Calculated properties

## antiperovskite SnPr₃N
DFT (r2SCAN) results
remark: 4f moments left out
net magnetization: 0.00 Bohr magnetons per atom

## Re (rhenium) (Im3̄m)
DFT (r2SCAN) results
net magnetization: 0.00 Bohr magnetons per atom

## BaAl2Se4 (Cccm)
DFT (r2SCAN) results
net magnetization: 0.00 Bohr magnetons per atom

## Nb5S8 (C2/m)
r2SCAN+rVV10 results
net magnetization: 0.00 Bohr magnetons per atom

## TiV (P21/m)
r2SCAN+rVV10 results
net magnetization: 0.00 Bohr magnetons per atom

## strontium silver tin fluoride (Sr₇AgSn₈F₄₈) (I4/mmm)
r2SCAN0 results
remark: the magnetic order is undecided
net magnetization: 0.02 Bohr magnetons per atom

## MgC2S2O6F6 (R-3)
r2SCAN+rVV10 results
net magnetization: 0.00 Bohr magnetons per atom

## Ga7Sn8WF40 (P-1)
DFT (r2SCAN) results
remark: the magnetic order is undecided
net magnetization: 0.05 Bohr magnetons per atom

## In6MoO12 (R-3)
hybrid DFT (HSE06) results
net magnetization: 0.00 Bohr magnetons per atom

## cesium bismuth zinc telluride (CsBiZnTe₃) (Cmcm)
r2SCAN+rVV10 results
net magnetization: 0.00 Bohr magnetons per atom

## nickel aluminum silicide (Ni₆AlSi) (P4/mmm)
DFT (r2SCAN) results
net magnetization: 0.15 Bohr magnetons per atom

## MgBe₃₅C₃₆N₇₂ (I4̄2m)
DFT (r2SCAN) results
net magnetization: 0.00 Bohr magnetons per atom

## La6Rh3Pd (P21/m)
DFT (PBEsol) results
net magnetization: 0.00 Bohr magnetons per atom

## intermetallic Nd₃Au₃Bi₄ (I4̄3d)
r2SCAN+rVV10 results
remark: 4f moments left out
net magnetization: 0.00 Bohr magnetons per atom

## DyNiAl2 (Cmcm)
DFT (r2SCAN) results
remark: 4f moments left out
net magnetization: 0.00 Bohr magnetons per atom

## Sc8VN6 (R-3)
r2SCAN+rVV10 results
net magnetization: 0.00 Bohr magnetons per atom

## Ca3Al2O6 (I4/mmm)
r2SCAN+rVV10 results
net magnetization: 0.00 Bohr magnetons per atom

## MgPt5 (Cmmm)
DFT (r2SCAN) results
net magnetization: 0.00 Bohr magnetons per atom

## Sr₂MnP₃O₁₁ (P2₁/c)
r2SCAN+U results
remark: the magnetic order is undecided
net magnetization: 0.24 Bohr magnetons per atom

## β-zirconium monosilicide
DFT (r2SCAN) results
net magnetization: 0.00 Bohr magnetons per atom

## Sn2O3 (R-3)
optB86b-vdW results
net magnetization: 0.00 Bohr magnetons per atom

## CuPSe (Pnma)
DFT (PBEsol) results
net magnetization: 0.00 Bohr magnetons per atom

## SbS₇F₄₈ (Im3̄m)
rev-vdW-DF2 results
remark: the magnetic order is undecided
net magnetization: 0.02 Bohr magnetons per atom

## intermetallic Ti₆Re₅Ir (Immm)
DFT (r2SCAN) results
net magnetization: 0.00 Bohr magnetons per atom